Calculated properties

Formula & System & Method & Remark & Harmonic wavenumber of the band's lowest mode [cm-1] & Harmonic wavenumber of the band's highest mode [cm-1] & Harmonic wavenumber (as seen by a field normal to the surface) [cm-1] & Harmonic wavenumber (as seen by a field parallel to the surface) [cm-1] \\
\hline
(101) surface of α-cristobalite SiO₂ with 4.9 Q³ silanols/nm² & band of the antisymmetric deformation of CH3 bonded to Si (6 modes per cell) at the reacting site before the step O-SiMe3* + MoO2Cl2 → O-MoO2Cl* + SiMe3Cl (earlier: SiMe3(NMe2) binds at O-H and loses NMe2 as HNMe2), slab model with a cell area of 1.6 nm² & r2SCAN+rVV10 & such values missed their lab check in r2SCAN+rVV10 & 1434 & 1465 & 1460 & 1448 \\